First-principles data

| Compound | Symmetry | System | Functional | Result |
|---|---|---|---|---|
| CdZnTe2 | Pmm2, orthorhombic | - | DFT (PBE) | longest distance from Te to its first shell of neighbours 2.848 Å |
| Sn2Ge2SeTe3 | Cm, monoclinic | under uniaxial strain of +1.6% in the [001] direction | DFT (PBE) | longest distance from Te to its first shell of neighbours 3.416 Å; mean transverse strain -0.736 % |
| BiSbGa2Te6 | Pm, monoclinic | under uniaxial strain of -1.5% in the [010] direction | PBE+D3(BJ) | longest distance from Te to its first shell of neighbours 3.182 Å; mean transverse strain 0.492 % |
| WMo3Te8 | Pmm2, orthorhombic | under uniaxial strain of +1% in the [100] direction | rev-vdW-DF2 | longest distance from Te to its first shell of neighbours 2.741 Å; mean transverse strain -0.215 % |
| PdPTe | Cm, monoclinic | under uniaxial strain of -1% in the [100] direction | DFT-LDA | longest distance from Te to its first shell of neighbours 2.798 Å; mean transverse strain 0.403 % |
| GST | Cm, monoclinic | under uniaxial strain of +3% in the [001] direction | r2SCAN meta-GGA | longest distance from Te to its first shell of neighbours 3.485 Å; mean transverse strain -0.520 % |
| Li2Sr2CTe | Pmn2_1, orthorhombic | under uniaxial strain of +0.8% in the [100] direction | DFT (PBEsol) | longest distance from Te to its first shell of neighbours 3.358 Å; mean transverse strain -0.284 % |
| W2TeO9 | Cmmm | -3.6% uniaxial strain along [100] | DFT (PBE) | longest distance from Te to its first shell of neighbours 1.918 Å; mean transverse strain 0.515 % |
| LiAuTe | Fddd | +3% uniaxial strain along [010] | DFT (PBE) | longest distance from Te to its first shell of neighbours 2.947 Å; mean transverse strain -1.257 % |
| Sn2CTe6 | C222, orthorhombic | under an applied pressure of 1 GPa | DFT (PBE) | longest distance from Te to its first shell of neighbours 2.817 Å; change in volume -5.390 % |
| SnGe4SeTe4 | Cm, monoclinic | biaxially strained by +2% in the (010) plane | r2SCAN meta-GGA | longest distance from Te to its first shell of neighbours 3.456 Å; strain normal to the (010) plane -0.923 % |
| SnGeSb2Te5 | Cm, monoclinic | biaxially strained by +1% in the (010) plane | DFT (PBEsol) | longest distance from Te to its first shell of neighbours 3.346 Å; strain normal to the (010) plane -0.038 % |
| BiVTe4 | P2/m, monoclinic | biaxially strained by -1.2% in the (001) plane | DFT (PBEsol) | longest distance from Te to its first shell of neighbours 2.693 Å; strain normal to the (001) plane 0.733 % |
| PtSTe | Cm, monoclinic | under uniaxial strain of +3% in the [010] direction | DFT (PBEsol) | longest distance from Te to its first shell of neighbours 2.686 Å; mean transverse strain -1.383 % |
| SnGeTe2 | Pmn21 | - | rVV10 | longest distance from Te to its first shell of neighbours 3.044 Å |
| Nb2W2Se7Te | Cm, monoclinic | biaxially strained by +1.5% in the (100) plane | PBE+D3(BJ) | longest distance from Te to its first shell of neighbours 2.790 Å; strain normal to the (100) plane -0.433 % |
| 1T'-molybdenum ditelluride | - | under uniaxial strain of +0.5% in the [010] direction | r2SCAN+D3(BJ) | longest distance from Te to its first shell of neighbours 2.821 Å; mean transverse strain -0.284 % |
| hafnium pentatelluride | Cmcm, orthorhombic | biaxially strained by -2% in the (010) plane | PBE+D3(BJ) | longest distance from Te to its first shell of neighbours 3.408 Å; strain normal to the (010) plane 0.685 % |
| CdHgZnTe3 | Imm2, orthorhombic | - | r2SCAN meta-GGA | longest distance from Te to its first shell of neighbours 2.833 Å |
| Te11Se | C2, monoclinic | biaxially strained by +2% in the (001) plane | DFT (PBEsol) | longest distance from Te to its first shell of neighbours 2.939 Å; strain normal to the (001) plane -2.357 % |
| WMoSTe3 | Pmc21 | +1% biaxial strain in the (001) plane | rev-vdW-DF2 | longest distance from Te to its first shell of neighbours 2.749 Å; strain normal to the (001) plane -0.526 % |
| Cd2AsPTe6 | Cm, monoclinic | under uniaxial strain of +0.75% in the [010] direction | PBE+D3(BJ) | longest distance from Te to its first shell of neighbours 2.580 Å |
| FeCo2Te4 | C2/m, monoclinic | under an applied pressure of 2.5 GPa | DFT (PBE) | longest distance from Te to its first shell of neighbours 2.634 Å; change in volume -3.144 % |
| MgPdTe4 | P2_1/c, monoclinic | biaxially strained by +1% in the (010) plane | DFT (PBEsol) | longest distance from Te to its first shell of neighbours 3.007 Å; strain normal to the (010) plane -0.963 % |
| In8SeSTe6 | Cmm2, orthorhombic | - | DFT (PBE) | longest distance from Te to its first shell of neighbours 2.862 Å |
| W2TeMoO12 | Pmmm, orthorhombic | under an applied pressure of 4.5 GPa | DFT (PBEsol) | longest distance from Te to its first shell of neighbours 1.893 Å; change in volume -1.876 % |
| Mo4S3Se3Te2 | Pm | -3% biaxial strain in the (001) plane | PBE+D3(BJ) | longest distance from Te to its first shell of neighbours 2.703 Å; strain normal to the (001) plane 1.320 % |
| InSbTe3 | Immm, orthorhombic | - | DFT (PBE) | longest distance from Te to its first shell of neighbours 3.332 Å |
| Au2PTe3I2 | Pm, monoclinic | biaxially strained by +1% in the (001) plane | DFT (PBE) | longest distance from Te to its first shell of neighbours 2.836 Å; strain normal to the (001) plane -1.106 % |
| In2TeS | Fmmm, orthorhombic | biaxially strained by +1% in the (001) plane | r2SCAN meta-GGA | longest distance from Te to its first shell of neighbours 2.827 Å; strain normal to the (001) plane -0.715 % |
| SnPtTe4 | P2/m, monoclinic | under uniaxial strain of +2.4% in the [010] direction | DFT (PBEsol) | longest distance from Te to its first shell of neighbours 2.999 Å; mean transverse strain -0.825 % |
| WMoTe4 | Pm, monoclinic | biaxially strained by +2% in the (001) plane | PBE+D3(BJ) | longest distance from Te to its first shell of neighbours 2.849 Å; strain normal to the (001) plane -1.883 % |